First-principles data

* Y-doped wurtzite Zn0.67Mg0.33O with Y on 4.17% of cation sites and charge-compensating vacancies on 2.08% of cation sites, zero stress, single Zn29Mg16Y2O48 SQS, homogeneous polarization switching via the nonpolar h-BN-like phase: r2SCAN+rVV10 half the switched polarization along c 72.3 μC/cm², anion switching displacement relative to the cations (mean) 1.065 Å, effective charge of an anion over its travel -2.01 e
* clean Si(001)-2×1, reaction SiH2Cl2(g) → SiHCl2* + H* (dissociative adsorption; SiHCl2 goes to the Ge atom and H to the Si atom) at the two atoms of one dimer (bare Si and bare Ge), 2.36 nm² cell: RPBE//r2SCAN+rVV10 (remark: r2SCAN+rVV10 missed its lab check on barriers) activation barrier from the adsorbed state 0.37 eV, energy of the transition state above the separated reactants 0.52 eV, barrier for the reverse reaction 1.77 eV, energetic span of the reaction path (largest rise from any state to a later one) 0.52 eV
* the gas-phase dissociation POI2 → PI2 + O: B2GP-PLYP-D3(BJ)//ωB97X-D3(BJ) (remark: not checked against measurements) bond cleavage energy at 0 K 4.82 eV
* amorphous hydrogenated silicon carbonitride (a-SiCN:H) containing 39 at.% hydrogen (Si36N22C28H54 model), reaction Si-C + H2O → Si-OH + H-C of one molecule with one Si-C bond, one site chosen for a low-lying product: 1.89 Å bond, attacked Si with 1 H, 1 N and 2 C neighbors, leaving C with 1 H and 3 Si neighbors, angles to the bond 90°, 110° and 146°: rev-vdW-DF2 on r2SCAN+rVV10 geometries (remark: the same calculation in r2SCAN+rVV10 missed its lab check on reaction energies; the glass is a bond-switching model) energy of the product minus that of the free molecule plus the empty glass -1.97 eV
* gas-phase reaction Hf(nPr)4 → Hf(nPr)3 + nPr: CCSD(T)//PBE0-D3(BJ) (remark: not checked against measurements) bond dissociation energy at 298 K (as an enthalpy) 324.7 kJ/mol
* bare Cu(111), FC6H4NH2 adsorbed, 0.88 nm² cell, gas at 10 Pa: transition-state theory on rev-vdW-DF2//r2SCAN+rVV10 (remark: this method missed its lab check on desorption) common logarithm of the fraction of sites occupied by the intact molecule at equilibrium at 250 °C, disregarding reactions -5.7
* amorphous Ga-Zn-O with Ga:Zn = 1:2, O atom (bonded to 2 Ga and 1 Zn; to 1 Ga and 2 Zn without the defect; 2.28 Å from the defect) at an O vacancy (charge +2; the missing O was bonded to 2 Ga and 2 Zn; nearest metals Ga at 2.1 Å, Zn at 2.4 Å, Zn at 2.8 Å, Ga at 3.0 Å and Zn at 3.4 Å): HSE06 on r2SCAN geometries (remark: such values missed their lab check; a learned potential made the glass; includes a lasting rearrangement of the glass; the sign means little, as η is near 1) ¹⁷O QCC (C_Q) -5.20 MHz
* Er-doped monoclinic ZrO2 (P21/c) with Er on 6.25% of cation sites and charge-compensating vacancies on 1.56% of O sites, Zr30Er2O63 SQS supercell, one configuration, matched to the polar phase's (111) plane at +2% biaxial strain, own lowest-energy orientation: r2SCAN+rVV10 (remark: not checked against measurements) min(apc, bpc, cpc) 5.003 Å, bpc (apc ≤ bpc ≤ cpc) 5.151 Å, longest pseudocubic lattice constant 5.345 Å
* step HI* + Cl* → HCl* + I* on Mo(110) with a preadsorbed Cl coverage of 8.9 nm⁻², 1.12 nm² surface supercell: r2SCAN+rVV10//rev-vdW-DF2 (remark: the same calculation in rev-vdW-DF2 missed its lab check on clean surfaces' barriers) activation barrier with respect to the separately adsorbed reactants 0.85 eV
* gaseous YCl2I, name: dichloroiodoyttrium: r2SCAN-D4//ωB97X-D3(BJ) (remark: not checked against measurements) vertical IP 9.67 eV, adiabatic ionization energy (AIE) 9.33 eV, adiabatic electron affinity 1.71 eV
* wurtzite aluminium nitride, missing N atom (v_{N}), charge +2, spin 1/2, about C3v symmetry, nucleus: N with 4 Al at 1.82 to 1.93 Å, 3.17 Å from the atom with the most spin, mean of 3 alike: HSE net p-electron spin within the atom's projector augmented-wave sphere 0.010 electrons
* two-atom system of uncharged Br and Y in free space, lowest-energy state found, zero impact parameter, as a function of c.m. collision energy: scalar-relativistic r2SCAN (remark: not checked against measurements) r_min(E = 1000 eV) 0.626 Å, r_min(E = 3000 eV) 0.4456 Å
* c-elemental silicon, In at a substitutional site (In_{Si}), charge 0, spin 1/2, about Cs symmetry, nucleus: Si with 3 Si at 2.33 to 2.35 Å and 1 In at 2.53 Å, 4.13 Å from the atom with the most spin, mean of 2 alike: HSE (remark: the cell is far too small for this state; the isotropic part lacks core polarization) ²⁹Si HFC Axx (principal value of smallest magnitude) 3.74 MHz, median-magnitude eigenvalue of A(²⁹Si) 4.17 MHz, ²⁹Si A-tensor eigenvalue of greatest magnitude -7.40 MHz
* gaseous Hf(SH)3, name: tris(sulfanyl)hafnium: ωB97X-D3(BJ) energy of zero-point vibrations 0.688 eV, lowest harmonic vibrational frequency 47 1/cm, highest harmonic vibrational frequency 2720 1/cm
* non-crystalline InGaZnO4, In atom (bonded to 6 O; 3.42 Å from the defect) at interstitial H (charge -1; as H on metal; nearest metals Zn at 1.7 Å, Ga at 1.7 Å, Ga at 3.1 Å, In at 3.4 Å and In at 3.4 Å): HSE06 on r2SCAN geometries (remark: such values missed their lab check, which had only other elements; a learned potential made the glass; usually not the lowest form at this charge; includes a lasting rearrangement of the glass; the sign means little, as η is near 1) ¹¹⁵In C_Q -331 MHz
* hexagonal gallium(III) nitride, missing Ga atom next to N-site O (v_{Ga}–O_{N}), charge +1, spin 3/2, about Cs symmetry, nucleus: O with 3 Ga at 1.91 to 1.92 Å, part of the defect, 3.57 Å from the atom with the most spin: HSE (remark: a state with opposed spins is lower; the ground state is unsure) ¹⁷O Fermi contact term -0.91 MHz, b(¹⁷O) in A∥ = a + 2b -0.69 MHz, e²qQ/h for ¹⁷O 5.13 MHz, quadrupolar asymmetry parameter ηQ 0.02, ∫(ρ↑ − ρ↓) dV over the atom's Voronoi cell 0.014 electrons, net p-electron spin within the atom's projector augmented-wave sphere 0.011 electrons
* amorphous oxide with a metal composition of In:Ga:Zn = 1:4:1, O atom (bonded to 2 In and 2 Ga; 2.92 Å from the defect) at interstitial H (charge -1; as a hydroxyl; nearest metals Ga at 2.6 Å, In at 2.7 Å, In at 2.8 Å, In at 2.9 Å and Zn at 2.9 Å): r²SCAN (remark: such values missed their lab check; a learned potential made the glass; metals trap two of the electrons, and in HSE06 such forms are almost never as stable as charge +1; includes a lasting rearrangement of the glass) ¹⁷O QCC (C_Q) -3.34 MHz, ηQ 0.45
* amorphous oxide with a metal composition of In:Ga:Zn = 10:1:1, In atom (bonded to 6 O; 3.54 Å from the defect) at an O vacancy (charge +2; the missing O was bonded to 4 In; nearest metals In at 2.3 Å, In at 2.4 Å, In at 2.4 Å, In at 2.8 Å and In at 3.4 Å): r²SCAN (remark: such values missed their lab check, which had only other elements; a learned potential made the glass; the sign means little, as η is near 1) ¹¹⁵In C_Q -115 MHz, ηQ 0.96
* the aqueous cleavage of the P-O bond of PO(OH)2-OPO(OH)2 (a cluster model of phosphosilicate glass) by HF2⁻, 3 further explicit waters, etchant at 1 mol/L, associative path: PBE0-D3(BJ)/SMD//B3LYP-D4 (remark: this method missed its lab check; in ωB97M-V/SMD it lies below a neighboring minimum, so is no barrier from that side) TS2 free energy referenced to the free reactants (H-transfer step, T = 25 °C) 2.6 kJ/mol
* hafnium zirconate (HfZrO4) [Pc, No. 7], missing Hf atom (v_{Hf}), polar orthorhombic phase, Hf and Zr in alternate (001) planes, charge -2, atom: O with 1 O at 1.48 Å and 1 Zr at 2.13 Å, 1.7 Å from the defect: r2SCAN ΔSCF (remark: such values missed their lab check) O 1s XPS chemical shift vs. the equivalent site in the defect-free crystal 1.12 eV, O 1s binding energy minus its site-averaged value in the defect-free lattice 0.90 eV, initial-state O 1s binding-energy shift with respect to the corresponding site in the pristine crystal 1.01 eV, core-hole screening component of the oxygen 1s XPS chemical shift vs. the same crystallographic site in the defect-free crystal 0.11 eV
* YNiB4 [I4/mmm], r2SCAN structure: LAK + Boltzmann transport with a constant mean free path (remark: the same calculation in r2SCAN missed its lab check; a component's sign depends on the scattering that is assumed) ordinary low-field Hall coefficient RH for B ∥ a at 295 K (negative for electrons) -1.66 ×10⁻¹⁰ m³/C, weak-field ordinary Hall constant at 295 K for a c-axis field (positive if hole-like) -10.1 ×10⁻¹⁰ m³/C, direction-averaged initial slope dρ_H/dB of the ordinary Hall resistivity at 295 K (negative if electron-like) -4.48 ×10⁻¹⁰ m³/C
* amorphous Al2O3 with 7.2 OH/nm², reaction [C6H6N]* + Mo(C6H6)2 → [C6H6N]Mo(C6H6)* + C6H6 at a full inhibitor layer of aniline (bound by aniline + OH* → C6H6N* + H2O; 4.5 per nm²), less one molecule per cell,, 1.11 nm² surface unit cell: optB88-vdW//r2SCAN+rVV10 (remark: not checked against measurements; a structure isn't fully relaxed; one patch of a glass that a learned potential made; the slab has a lower form) ΔE, separated reactants → separated products 0.98 eV
* Ru (0001), bare, reaction [C4H7O]* + Ru(chd)(CO)3 → [C4H7O]Ru(chd)(CO)2* + CO (Ru(chd)(CO)3 = tricarbonyl(1,3-cyclohexadiene)ruthenium) at a full inhibitor layer of butanal (bound by butanal → C4H7O* + ½ H2; 3.8 per nm²), less one molecule per cell,, 1.57 nm² surface unit cell: r2SCAN+rVV10 reacting Ru···O separation at the transition state 3.21 Å, reacting Ru···C separation at the transition state 2.92 Å
* amorphous oxide with a metal composition of In:Ga:Zn = 1:1:2, Zn atom (bonded to 4 O; 3.53 Å from the defect) at an O vacancy holding one H (charge +1; as H on metal; the missing O was bonded to 1 In, 1 Ga and 2 Zn; nearest metals Zn at 2.0 Å, Zn at 2.0 Å, In at 2.2 Å, Ga at 2.5 Å and Zn at 3.4 Å): r²SCAN (remark: not checked against measurements; a learned potential made the glass; without the cell's charged background, about 0.2 eV higher per unit of positive charge; with the core hole its sign may differ) ΔEB(Zn 1s, initial state) with respect to the pristine-film Zn average -0.30 eV, initial-state Zn 1s core-level binding energy shift relative to the same atom in the defect-free structure 0.03 eV